Calculated properties

gallium(III) nitride, manganese–sulfur defect pair (Mn_Ga–S_N), charge +1, spin 2, about Cs symmetry, nucleus: Ga with 4 N at 1.94 to 1.98 Å, 3.13 Å from the atom with the most spin, mean of 2 alike / DD-PBE0 on HSE06 geometries / local spin population from Voronoi analysis 0.004 electrons
dissociation of adsorbed H2O into adsorbed OH and H on Cl-precovered Mo(321) (7.2 Cl atoms per nm²), simulation cell of 1.11 nm² in the surface plane / harmonic transition-state theory on rev-vdW-DF2 (remark: this method missed its lab check on clean surfaces' barriers; any barrier to entering the layer is left out) / log10 of the reactive sticking probability at 300 °C, assuming no blocking by the layer 0.0